Calculated properties

rhombohedral Pb3Mg2S3Se2 in R-3m, rhombohedral, +2% biaxial strain in the (10-10) plane, other dimensions held by r2SCAN meta-GGA => computed band gap 0.9 eV
trigonal SiGe in P-3m1, trigonal, +1.5% biaxial strain in the (0001) plane, other dimensions held by DFT (PBEsol) => computed band gap 0.0 eV [lab value: Si0.5Ge0.5 (alloy, amorphous): optical gap 1.43 eV (film, hydrogenated a-Si,Ge:H, about 50 at.% Ge, magnetron sputtered, Tauc plot)]
rhombohedral SnPb4Te5 in R-3m, rhombohedral, -1% biaxial strain in the (0001) plane by HSE06 hybrid DFT => computed band gap 0.8 eV [lab value: Pb0.8Sn0.2Te (alloy, Fm-3m): band gap 0.21 eV (300 K, p-type, electrolyte contact, near-surface region, capacitance-voltage extrapolation)]
monoclinic AlWO4 in C2/m, monoclinic by DD-r²SCANH => computed band gap 2.9 eV